Simulation summary

Crystal, Space group, System, Theory, Remark, Result
HfCoNiSi2, I-4m2, -, GGA-PBEsol, -, N(E) within ~0.2 eV of EF 0.705 states/eV per atom; spin polarization near EF 5.27 %; maximum spin magnetic moment on a single atom 0.253 Bohr magnetons; direction-averaged Drude plasma frequency 4.523 eV; Drude plasma frequency for light polarized in the basal plane 3.675 eV; ωp ∥ c 5.861 eV
PbSiCO, P3m1, -, r2SCAN+rVV10, -, theoretical band-gap energy 0.0 eV
AgRb2Sb, "Cmcm, orthorhombic", +1.6% equibiaxial strain in (100), GGA-PBEsol, -, unit-cell edge length a 10.84 Å; b-axis length 8.461 Å; c-axis lattice parameter 6.547 Å; ρ_calc 4.430 g cm⁻³; mean NN distance 3.181 Å; minimum distance from Ag to its nearest neighbors 2.684 Å
ScYAlN3, I4mm, -, PET-MAD-S 1.6+D3(BJ) (machine-learned potential), without LO-TO splitting, highest phonon wavenumber at q = 0 (without LO–TO splitting) 778 cm^-1
ordered Ta0.5Nb0.5C, "P-6m2, hexagonal", "P-6m2 ordering, 100% unlike pairs", r²SCAN, doubtful, N(E) within ~0.4 eV of EF 0.427 states/eV per atom
VTiO4, "I-4m2, tetragonal", under uniaxial strain of -3.6% in the [001] direction, DFT-LDA, "doubtful: the average over energy may be far from the value at the Fermi level itself, and can even change the other way", N(E) within ~0.2 eV of EF 0.526 states/eV per atom; spin polarization near EF 88.44 %
NbTiO4, "P-4m2, tetragonal", -, r²SCAN, -, magnetization M 0.2 μ_B/atom
Co3V3B, "Fd-3m, cubic", -, GGA-PBE, -, mean atomic volume 11 Å³ per atom